At the RPBE on r2SCAN+rVV10 geometries level, one Rh atom on free-standing pristine monolayer 1H-MoS2, at 4% biaxial tension (remark: not checked against measurements) shows a permeation barrier across the sheet, referenced to the landing site of 2.29 eV.